First-principles data

When Ta(CH3C(CH2)CH3)(CH3)3Cl adsorbed on Al3Ta(110) terminated by a layer of Al atoms is calculated with rev-vdW-DF2, the net Bader charge on the adsorbate is -2.60 e, the work function change on adsorption (one adsorbate per 1.4 nm²) is 0.29 eV and the highest harmonic wavenumber of the adsorbate is 3041 cm-1.
When a-In-Ga-O (In:Ga = 1:2) containing an O_i defect (at a site where it rests at charge 0 as a peroxide ion, with O bonded to Ga at 2.01 Å, Ga at 2.10 Å, In at 2.45 Å, and O bonded to Ga at 1.94 Å, In at 2.33 Å) is calculated with r²SCAN (remark: a learned potential made the glass; not checked against measurements, and a related check on crystals missed; the RPA puts such levels lower in energy; one site in one model), the transition level below conduction band (0/-2) is 0.99 eV.
We ran r2SCAN+rVV10 on the reaction OctSH → C8H17S* + H* (by S-H scission, opening one of the surface's Si-O bonds; OctSH = 1-octanethiol) on OH-terminated amorphous SiO2 (4.1 OH nm⁻²) (surface cell area 2.90 nm²) (remark: this method missed its lab check on barriers; a lower path may exist; one patch of a glass that a learned potential made; the slab has a lower form) and found that its activation barrier (from the adsorbed state) is 1.80 eV and its transition-state energy (relative to the separated reactants) is 0.76 eV.
We ran transition-state theory on rev-vdW-DF2//r2SCAN+rVV10 (no better than guessing on published processes) on the initial uptake of bis(ethylcyclopentadienyl)ruthenium after the inhibitor bis(dimethylamino)dimethylsilane (100 Pa; a full layer wherever it stays) on bare Ru(0001) versus amorphous Ta2O5 with 4.7 OH per nm² (precursor at 10 Pa) (remark: this method missed its lab check on sticking probabilities; first steps on ideal surfaces, not a film's selectivity; one patch of a glass that a learned potential made; the slab has a lower form; this approach missed its lab check on selectivity; uptake on Ru(0001) is rough) and found that its log10 of the uptake rate on Ru(0001) over that on Ta2O5 (150 °C) is 63.6.
We ran r2SCAN+rVV10 on the reaction GeH4(g) → GeH3* + H* (dissociative adsorption) at two neighbouring rebonded atoms at a step's foot (bare Si and bare Si) on otherwise H-terminated Si(001)-(2×1) with rebonded SB steps (4.73 nm² supercell) (remark: not checked against measurements; other bonds change too; the product isn't quite the equation's) and found that its reaction energy (from the separated reactants to the product) is -1.25 eV.
When an O atom (bonded to 3 Zr at 2.08 to 2.25 Å; 5.2 Å from the defect's centre; 4.4 Å into the amorphous ZrO2 from the interface) at an O vacancy (charge +2; 1.7 Å into the amorphous ZrO2 from the interface) in a stack of amorphous ZrO2 on amorphous Al2O3 is calculated with PBEsol ΔSCF on HSE06 geometries (remark: atoms' shifts narrowly missed their lab check; one small model of the interface; includes a wider rearrangement of the stack), the core-level O 1s binding-energy shift (relative to the same atom without the defect) is 0.77 eV, the initial-state part of the O 1s shift (relative to the same atom without the defect) is 0.77 eV and the final-state (screening) part of the O 1s shift (relative to the same atom without the defect) is 0.00 eV.
When Ta (tantalum) in No. 229 is calculated with r²SCAN (remark: not checked against measurements), the squared Drude plasma energy is 78.6 eV².
We ran HSE06 on r2SCAN geometries on a Ga atom (bonded to 4 O and 1 H; to 4 O without the defect; 1.71 Å from the defect) at interstitial H (charge -1; as H on metal; nearest metals Zn at 1.7 Å, Ga at 1.7 Å, Zn at 2.7 Å, Ga at 3.2 Å and Ga at 3.2 Å) in InGaZnO4 in the amorphous state (remark: such values missed their lab check; a learned potential made the glass; usually not the lowest form at this charge) and found that its quadrupole coupling C_Q of ⁷¹Ga is 18.4 MHz.
We ran ωB97M-V//ωB97X-D3(BJ) on gaseous In(C5Me5) (name: (pentamethylcyclopentadienyl)indium) (remark: not checked against measurements; the ion is at best metastable) and found that its adiabatic electron affinity is -0.29 eV and its anion vertical detachment energy is 0.20 eV.
When the reaction Si-O + HF → Si-F + H-O of one molecule with one Si-O bond in BSG oxide with a 4:15 B-to-Si atomic ratio (simulation cell Si30B8O72) (in the reactant complex for cleavage of one typical Si–O bond (length 1.63 Å, Si–O–Si angle 124°, Si center bound to 4 O, departing O to 2 Si)) is calculated with r2SCAN+rVV10 (remark: the glass is a bond-switching model), the Bader charge of the attacked Si is 3.25 e, the Bader charge of the leaving O is -1.63 e, the Bader charge of the molecule's F is -0.78 e and the Bader charge of the transferred H is 0.75 e.
We ran LDA on r2SCAN+rVV10 geometries on a Pca2_1 Hf0.5Zr0.5O2 (001) slab in vacuum (3 cation layers) (polar axis c, Hf and Zr in alternate planes, 1×2 cell, with 1 × (O²⁻ added on the positive face and O²⁻ taken off on the negative face) per 53 Å² cell, faces named by its polarization as cut) (remark: not checked against measurements; the film left that phase as it relaxed, and what it became depends on the search) and found that its excess energy per surface area (mean of both faces, relative to the crystal) is 1.706 J/m², its energy relative to the bulk monoclinic (P21/c) phase is 982.2 meV per cation, its energy change from the bare film (per pair of charges put on the faces, negative if favorable) is -4.745 eV and its vacuum level at the polarization's positive face minus that at its negative face is 0.39 eV.
When wurtzite AlN with Sr on 8.33% of the cation sites and Ti on 8.33% of the cation sites (stress-free, one quasi-random Al40Sr4Ti4N48 cell) is calculated with r2SCAN+rVV10, the mean Born effective charge of N (perpendicular to c) is -2.65 e and the mean Born effective charge of N (along c) is -2.81 e.